Simulation summary

Task: estimate the the RPA on the spins' coupling (on r²SCAN+U's orbitals) result for Mn3(AsO4)2 (manganese orthoarsenate) [P21/c].
Answer: energy of antiparallel relative to parallel spins in the random phase approximation -14 meV per magnetic atom